| compound | space group | theory | formation energy from the elements [eV/atom] |
|---|---|---|---|
| Cs2PbVCl6 | Fm-3m, #225 | PBE | -1.6 |
| Sr2PI | Fd-3m, #227 | HSEsol | -1.6 |